LDA gives HfSnS4 in C2/m (-3% biaxial strain in the (100) plane) an electronic density of states near the Fermi level (within about 0.2 eV) of 0.095 states/eV per atom.
r2SCAN gives LaLuCu2O6 in R32 (at 8 GPa) a length of lattice vector a of 5.383 Å, a unit-cell edge length c of 12.65 Å, a density ρ of 8.427 g cm⁻³, an average nearest-neighbor distance ⟨dNN⟩ of 1.993 Å, a min. Cu–1NN distance of 1.909 Å and a longest Cu bond length in the first coordination shell of 1.935 Å.